Simulation summary

At the r2SCAN level, PdGeSbO₆ (space group C2/c, #15) shows a calculated least direct gap of 0.46 eV and a calculated band gap with spin-orbit coupling of 0.37 eV.

At the HSE06 level, PuLa₂Na₃Te₆ (space group C2/m, #12) shows a calculated least direct gap of 2.12 eV.

According to r2SCAN, NiBiIO₆ (space group P3̄1c, #163) has a calculated least direct gap of 1.96 eV and a calculated band gap with spin-orbit coupling of 1.65 eV.

At the r2SCAN+rVV10 level, MnYBa₂S₅ (space group Cmc2₁, #36) shows a calculated least direct gap of 0.33 eV.

At the HSE06 level, RuFr₂Cl₆ (space group Fm3̄m, #225) shows a calculated least direct gap of 1.84 eV.

At the HSE06 level, CoMgCaF₆ (space group P3̄1c, #163) shows a calculated least direct gap of 5.25 eV.

At the HSE06 level, WO₅Te (space group Cc, #9) shows a calculated least direct gap of 3.70 eV, a calculated band gap with spin-orbit coupling of 3.57 eV and a calculated least direct gap with spin-orbit coupling of 3.66 eV.

According to HSE06, PdCuK₂F₆ (space group I4/mmm, #139) has a calculated least direct gap of 3.54 eV.

According to GW (G₀W₀@r2SCAN), AsTeSe (space group C2/m, #12) has a calculated least direct gap of 0.72 eV, a quasiparticle weight at valence top of 0.75, a quasiparticle weight at conduction bottom of 0.76, a calculated band gap with spin-orbit coupling of 0.54 eV and a calculated least direct gap with spin-orbit coupling of 0.54 eV.

According to HSE06, V₃CoO₈ (space group P1, #1) has a calculated least direct gap of 2.24 eV.

At the HSE06 level, Ga₅Nd₃O₁₂ (space group Ia3̄d, #230) (remark: 4f levels left out) shows a calculated least direct gap of 4.97 eV.

According to HSE06, BaBeO2 (space group P3121) has a calculated least direct gap of 5.86 eV and a calculated band gap with spin-orbit coupling of 5.77 eV.

According to HSE06, CdSrGeCl₆ (space group P4₂nm, #102) has a calculated least direct gap of 4.12 eV and a calculated band gap with spin-orbit coupling of 4.07 eV.

According to HSE06, Rb3PuNb2O8 (space group P-3m1) has a calculated least direct gap of 3.17 eV.

At the HSE06 level, Mn2Fe3Sb(PO4)6 (space group R3) shows a calculated least direct gap of 3.51 eV and a calculated band gap with spin-orbit coupling of 3.49 eV.

According to r2SCAN+rVV10, C5H5Br5 (space group P21/c) has a calculated least direct gap of 3.90 eV.